Computed values

As1 Cs1 Hg1 O4 (P-1) by r2SCAN meta-GGA -> formation energy from the elements -1.33 eV atom⁻¹
C17H16N2 (I41) by r²SCAN+rVV10 -> formation energy from the elements 0.00 eV atom⁻¹
ScCoZn2 (Cmcm) by r2SCAN meta-GGA -> formation energy from the elements -0.21 eV atom⁻¹
Al1 In2 Mg1 (P4mm) by r2SCAN meta-GGA -> formation energy from the elements 0.04 eV atom⁻¹
Ca5 In4 Mg1 (P4/mmm) by r2SCAN meta-GGA -> formation energy from the elements -0.48 eV atom⁻¹
Sc5Rh2Al4 (Pbam) by r2SCAN meta-GGA -> formation energy from the elements -0.72 eV atom⁻¹
Cd2ScNbO6 (P21/c) by r2SCAN meta-GGA -> formation energy from the elements -2.51 eV atom⁻¹
TlPb2InF8 (P2/m) by r2SCAN meta-GGA -> formation energy from the elements -2.50 eV atom⁻¹
Ge2 Ir1 Ru1 Sr1 (I-4m2) by r2SCAN meta-GGA -> formation energy from the elements -0.66 eV atom⁻¹
Cu3 Ge4 Ir1 Sr2 (P-4m2) by r2SCAN meta-GGA -> formation energy from the elements -0.42 eV atom⁻¹
K1 O7 P2 Yb1 (P21/c) by r2SCAN meta-GGA -> formation energy from the elements -2.80 eV atom⁻¹
Au4 Ga2 La1 Mg1 (R-3m) by r2SCAN meta-GGA -> formation energy from the elements -0.57 eV atom⁻¹
Ca2 Ga3 Mn1 Pt4 (P-4m2) by r2SCAN meta-GGA -> formation energy from the elements -0.92 eV atom⁻¹
Cs2 Cu3 F12 V1 (C2/m) by r²SCAN+U -> formation energy from the elements -2.52 eV atom⁻¹
La2Co3CuGe4 (P-4m2) by r2SCAN meta-GGA -> formation energy from the elements -0.48 eV atom⁻¹
Mo1 Pt1 Rh2 (Amm2) by r2SCAN meta-GGA -> formation energy from the elements -0.26 eV atom⁻¹